Computed values

- Fe2Si7GeAs3P5 (P1): r2SCAN+rVV10 (remark: doubtful: it includes the strain energy of another functional's geometry) mixing enthalpy with respect to P1 Fe2Si8As3P5 and P1 Fe2Ge8As3P5 8.685 meV atom⁻¹